First-principles data

[r2SCAN+rVV10] F₆NOP (space group I2₁3, cubic): density = 2.80 g/cm³, cohesive energy = 3.97 eV/atom
[r2SCAN+rVV10] Mo3Sb (space group Pm-3n): density = 10.40 g/cm³, cohesive energy = 5.12 eV/atom, states at Fermi level = 0.58 per eV per atom
[DFT-r2SCAN] B₃Mo₈ (space group P4, tetragonal): density = 9.26 g/cm³, energy above competing phases = 134 meV/atom, cohesive energy = 5.92 eV/atom, states at Fermi level = 0.64 per eV per atom
[DFT-r2SCAN] CsHg2AlSe4 (space group P3121): density = 5.68 g/cm³, energy above competing phases = 23 meV/atom, cohesive energy = 2.72 eV/atom
[DFT-r2SCAN] BBe₂LiO₄ (space group Pmn2₁, orthorhombic): density = 2.96 g/cm³, energy above competing phases = 7 meV/atom, cohesive energy = 6.10 eV/atom
[r2SCAN+rVV10] RbKSi6As6 (space group Cm): density = 3.39 g/cm³, energy above competing phases = 24 meV/atom, cohesive energy = 3.81 eV/atom
[r2SCAN+U] La₃MoO₆ (space group R-3, rhombohedral): density = 6.12 g/cm³, energy above competing phases = 45 meV/atom
[DFT-r2SCAN] Ga4B39N32 (space group P-3m1): density = 2.47 g/cm³, energy above competing phases = 57 meV/atom, cohesive energy = 6.53 eV/atom, states at Fermi level = 0.03 per eV per atom
[DFT-r2SCAN] KTe₆YZr₂ (space group P-31m, trigonal): density = 4.55 g/cm³, energy above competing phases = 25 meV/atom, cohesive energy = 4.28 eV/atom
[DFT-PBEsol] B₄Ti (space group Immm, orthorhombic): density = 3.59 g/cm³, energy above competing phases = 410 meV/atom, states at Fermi level = 0.26 per eV per atom
[DFT-r2SCAN] Se₄SiV₂ (space group Pnma, orthorhombic): density = 4.87 g/cm³, energy above competing phases = 5 meV/atom, cohesive energy = 4.29 eV/atom
[r2SCAN+rVV10] AsLiMg₂S₄Sc₂ (space group C2/m, monoclinic): density = 3.15 g/cm³, cohesive energy = 4.65 eV/atom
[DFT-r2SCAN] Ga₇La₅O₂₁Y₂ (space group R3, rhombohedral): density = 6.93 g/cm³, energy above competing phases = 38 meV/atom, cohesive energy = 6.02 eV/atom
[DFT-r2SCAN] MgGaAlO4 (space group P4122): density = 4.56 g/cm³, energy above competing phases = -17 meV/atom, cohesive energy = 5.62 eV/atom
[r2SCAN+U] Cr₂NbO₁₄SbY₄ (space group C2/m, monoclinic): density = 5.63 g/cm³, energy above competing phases = 126 meV/atom
[r2SCAN+rVV10] KO₂Sm (space group I4₁/amd, tetragonal): density = 5.64 g/cm³, energy above competing phases = 150 meV/atom; vs expt.: KO2Sm (α-NaFeO2 type, R-3m): density 5.43 g/cm³ (powder, directly measured, not X-ray density)